optB88-vdW//rev-vdW-DF2 gives CH3C(C)C(a) → CH3CC(a) + C(a) on the rhodium (111) surface (remark: not checked against measurements) a reaction energy (each species adsorbed separately) of 0.11 eV.

r2SCAN+rVV10 gives the reaction [C6H15O3Si]* + HfCl4 → Cl* + [C6H15O3Si]HfCl3* at a full inhibitor layer of trimethoxy(propyl)silane (bound by Si(nPr)(OMe)3 → SiC6H15O3* + ½ H2; 1.9 per nm²) on bare Ru(0001) (1.57 nm² cell) (remark: not checked against measurements; other bonds change too) a reaction energy (from the separated reactants to the adsorbed products) of -1.21 eV.

rev-vdW-DF2 gives the elementary step CCHCH(O)CH2CC* + O* → CCCH2CH(O)CC* + OH* on W(110) (remark: not checked against measurements) a reaction energy (each species adsorbed separately) of 1.09 eV.

optB88-vdW//rev-vdW-DF2 gives SiH2Br* dissociation into SiHBr* and H* on the Si-terminated C49-TiSi2(021) surface (a < c < b) (remark: not checked against measurements) a reaction energy (each species adsorbed separately) of -0.13 eV.

rev-vdW-DF2 on r2SCAN+rVV10 geometries predicts that the reaction Si-CH3 + HCl → Si-Cl + CH4 of one molecule with one Si-CH3 bond in organosilica glass (SiCOH) with equimolar CH3 and Si (model composition Si22C22O33H66) (one bond selected for low E_TS, r = 1.85 Å, θ(Si–C–X) = 111°/111°/113°, nearest neighbors of attacked Si: 2 O and 2 C, of leaving C: 3 H and 1 Si) (remark: the same calculation in r2SCAN+rVV10 missed its lab check on reaction energies; the glass is a bond-switching model) has a reaction energy (from the free gas and the empty glass, with the by-product removed to the gas, negative if favourable) of -1.09 eV.

rev-vdW-DF2 gives CH3NC(CH3)NCH* dissociation to CH2NC(CH3)NCH* + H* on the CoAl(110) surface exposing both Al and Co (remark: not checked against measurements) a reaction energy (each species adsorbed separately) of -0.18 eV.

rev-vdW-DF2 predicts that the reaction PhEt* → cyclo[C(CHCH3)CHCHCHCHCH]* + H* on Mo(321) (PhEt: ethylbenzene) (remark: not checked against measurements) has a reaction energy (each species adsorbed separately) of -0.94 eV.

HSE06-D3(BJ)//r2SCAN+rVV10 gives the reaction O-[C4H12NSi]* + HfCl4 → O-HfCl3* + [C4H12NSi]Cl at a full inhibitor layer of bis(dimethylamino)dimethylsilane (bound by SiMe2(NMe2)2 + H* → SiC4H12N* + C2H7N; 3.1 per nm²), less one molecule per cell, on a-Ta2O5 with an OH site density of 4.7 sites/nm² (1.27 nm² supercell) (remark: not checked against measurements; one patch of a glass that a learned potential made; other bonds change too; the slab has a lower form) a reaction energy (from the separated reactants to the separated products) of -0.82 eV.

rev-vdW-DF2 predicts that the elementary step CH2CH(O)CHCH* + O* → CH2CH(O)CHC* + OH* on Ir(111) (remark: not checked against measurements) has a reaction energy (each species adsorbed separately) of -0.13 eV.

HSE06-D3(BJ)//r2SCAN+rVV10 gives the reaction SnCl4(g) + H* → SnCl3* + HCl(g) (exchange with a surface group; the two bonds swap partners) at a surface Si atom on H-covered Si(111) (1.15 nm² cell) (remark: not checked against measurements; other bonds change too) a reaction energy (from the separated reactants to the separated products) of -0.54 eV, a reaction energy (from the separated reactants to the adsorbed products, before desorption) of -0.82 eV and a desorption energy of the gaseous product of 0.28 eV.

rev-vdW-DF2 gives the elementary step Ti(HI)NI2* → TiNI2* + HI* on TiN(100) with mixed N/Ti termination (remark: this method puts whole depositions too far uphill; a bond is so stretched that an adsorbate may be little more than its pieces) a reaction energy (each species adsorbed separately) of 0.08 eV.

HSE06-D3(BJ)//r2SCAN+rVV10 predicts that the reaction [C5H7O2]* + Ru(chd)(CO)3 → [C5H7O2]Ru(chd)(CO)2* + CO (Ru(chd)(CO)3 = tricarbonyl(1,3-cyclohexadiene)ruthenium) at a full inhibitor layer of acetylacetone (enol) (bound by Hacac + NH2* → C5H7O2* + NH3; 3.4 per nm²), less one molecule per cell, on amorphous Si3N4 with 4.3×10¹⁴ cm⁻² NH2 and 4.3×10¹⁴ cm⁻² NH (1.16 nm² supercell) (remark: not checked against measurements; its edge-sharing tetrahedra may be unusually reactive; one patch of a glass that a learned potential made; the slab has a lower form) has a reaction energy (from the separated reactants to the adsorbed products) of 0.86 eV.

HSE06-D3(BJ)//r2SCAN+rVV10 gives the reaction O-H* + PCl3 → O-PCl2* + HCl on amorphous Si2N2O functionalized with NH2 at 1.7/nm², OH at 3.4/nm² and NH at 3.4/nm² (1.18 nm² supercell) (remark: not checked against measurements; its edge-sharing tetrahedra may be unusually reactive; one patch of a glass that a learned potential made; the adsorbed by-product has given its proton to another atom; the slab has a lower form) a reaction energy (from the separated reactants to the adsorbed products) of -1.37 eV and a desorption energy of the gaseous product of 0.89 eV.

r2SCAN+rVV10//rev-vdW-DF2 gives the elementary step CHNH* → CH* + NH* on CoSi2(110) with mixed Co/Si termination (remark: not checked against measurements) a reaction energy (each species adsorbed separately) of -0.83 eV.

PBE0-D3(BJ) on r2SCAN+rVV10 geometries gives the reaction Si-O + H2O → Si-OH + H-O of one molecule with one Si-O bond in amorphous CaMgSi2O6 (at one 1.7 Å bond picked for a low transition state, with the attacked Si bonded to 5 O, and the leaving O to 2 Si at an angle of 126° to the bond) (remark: the same calculation in r2SCAN+rVV10 missed its lab check on reaction energies; a learned potential made the glass; other bonds change too; the search is unsure in glasses with a metal) a reaction energy (from the free gas and the empty glass, negative if favourable) of -0.77 eV.

rev-vdW-DF2 predicts that the reaction MoH* + H* → Mo* + H2* on Si-terminated Mo5Si3(110) (remark: this method puts whole depositions too far uphill) has a reaction energy (each species adsorbed separately) of 1.07 eV.

rev-vdW-DF2 predicts that the surface reaction CH3NH* → CH3N* + H* on the Al-terminated γ-TiAl(110) surface (remark: not checked against measurements) has a reaction energy (each species adsorbed separately) of -0.60 eV.

optB88-vdW//rev-vdW-DF2 predicts that Al(CH2CHCH2)I* dissociation to Al(CH2CHCH2)* + I* on the NiAl(110) surface exposing both Al and Ni (remark: this method puts whole depositions too far uphill) has a reaction energy (each species adsorbed separately) of 0.11 eV.

r2SCAN+rVV10//rev-vdW-DF2 gives SiHI* dissociation to SiH* + I* on the CoSi(100) surface exposing both Co and Si (remark: not checked against measurements; a bond is so stretched that an adsorbate may be little more than its pieces; the slab's lower magnetic state isn't used) a reaction energy (each species adsorbed separately) of 0.21 eV.

HSE06-D3(BJ)//r2SCAN+rVV10 gives the reaction CH3S* + H* → MeSH at a full inhibitor layer of methanethiol (bound by MeSH + OH* → CH3S* + H2O; 4.5 per nm²) on a-Al2O3 with an OH site density of 7.2 sites/nm² (1.11 nm² supercell) (remark: r2SCAN+rVV10 missed its lab check on layers' densities and losses; one patch of a glass that a learned potential made; the slab has a lower form) a reaction energy (to the adsorbed products) of 0.76 eV, a reaction energy (to the separated products) of 1.89 eV and a desorption energy of the gaseous product of 1.13 eV.

ωB97M-V//r2SCAN+rVV10 predicts that the reaction O-H* + HfCp(NMe2)3 → O-Hf(C5H5)(NMe2)2* + HNMe2 (HfCp(NMe2)3 = (cyclopentadienyl)tris(dimethylamido)hafnium) at a full inhibitor layer of hexanethiol (bound by HexSH + OH* → C6H13S* + H2O; 4.2 per nm²), less one molecule per cell, on a-HfO2 with an OH site density of 6.7 sites/nm² (1.19 nm² supercell) (remark: not checked against measurements; a surface atom is drawn up, over an unknown barrier; one patch of a glass that a learned potential made) has a reaction energy (from the separated reactants to the adsorbed products) of 0.01 eV and a reaction energy (from the separated reactants to the separated products) of 0.19 eV.

r2SCAN+rVV10//rev-vdW-DF2 predicts that CHOH* → COH* + H* on the Al-terminated θ-CuAl2(001) surface (remark: not checked against measurements) has a reaction energy (each species adsorbed separately) of 1.33 eV.

optB88-vdW//rev-vdW-DF2 gives Ir(CH2CHCH2)(ads) → Ir(CH2CHCH)(ads) + H(ads) on Si-terminated IrSi(011) (axes b < a < c) (remark: this method puts whole depositions too far uphill) a reaction energy (each species adsorbed separately) of 0.67 eV.

r2SCAN+rVV10//rev-vdW-DF2 predicts that the elementary step SiCl3CH2CHCH2* → CH2CHCH2* + SiCl3* on NiSi(111) with mixed Ni/Si termination (remark: not checked against measurements) has a reaction energy (each species adsorbed separately) of -1.12 eV.

optB88-vdW//r2SCAN+rVV10 predicts that the reaction Mo(CO)6 → Mo(CO)5* + CO on amorphous SiO2 with Si-bound CH3 groups at an areal density of 4.1 nm⁻² (1.45 nm² supercell) (remark: not checked against measurements; may include the release of crowding strain; one patch of a glass that a learned potential made; the slab may have a lower form) has a reaction energy (from the separated reactants to the adsorbed products) of 0.29 eV, a reaction energy (from the separated reactants to the separated products) of 0.57 eV and a desorption energy of the gaseous product of 0.28 eV.

rev-vdW-DF2 gives the reaction dmap* + N2H4* → Hdmap* + NH2NH* on Cu(111) (Hdmap: 1-dimethylamino-2-propanol, dmap: 1-dimethylamino-2-propoxide) (remark: not checked against measurements) a reaction energy (each species adsorbed separately) of 0.35 eV.

rev-vdW-DF2 predicts that the reaction MoF5* + Si* → MoF4* + SiF* on Si-terminated tetragonal MoSi2(112) (remark: this method puts whole depositions too far uphill; the surface itself rearranges) has a reaction energy (each species adsorbed separately) of -0.33 eV.

RPBE//rev-vdW-DF2 gives acac(ads) + N2H4(ads) → Hacac(ads) + NH2NH(ads) on Ni(111) (Hacac: acetylacetone (enol), acac: acetylacetonate) (remark: not checked against measurements) a reaction energy (each species adsorbed separately) of -0.08 eV.

r2SCAN+rVV10 predicts that the reaction Hf-O + H2O → Hf-OH + H-O of one molecule with one Hf-O bond in non-crystalline HfSiO4 (single reaction site picked for a low TS: breaking bond 2.1 Å, first shell of attacked Hf 5 O, first shell of leaving O 3 Hf, angles to the bond at leaving atom 97° and 108°) (remark: this method missed its lab check on reaction energies; a learned potential made the glass; the search is unsure in glasses with a metal; the attacked bond doesn't fully break) has a reaction energy (from the free gas and the empty glass, negative if favourable) of -0.88 eV.

RPBE//rev-vdW-DF2 predicts that Al(CH3)2F* → Al(CH3)F* + CH3* on Al-terminated Al3Ti(110) (remark: this method puts whole depositions too far uphill) has a reaction energy (each species adsorbed separately) of -0.11 eV.

r2SCAN+rVV10 gives the reaction H* + H* → H2(g) (recombinative desorption) at neighbouring atoms of two dimers in one row (Ge-H and Ge-H) on H-covered Si(001)-2×1, with its top two layers of Ge (2.36 nm² surface cell) (remark: not checked against measurements) a reaction energy (to the separated products) of 1.72 eV, a reaction energy (to the adsorbed products, before desorption) of 1.68 eV and a desorption energy of the gaseous product of 0.04 eV.

r2SCAN+rVV10//rev-vdW-DF2 predicts that Si* + TaBr5* → SiBr* + TaBr4* on Si-terminated TaSi2(10-12) (remark: this method puts whole depositions too far uphill) has a reaction energy (each species adsorbed separately) of -0.77 eV.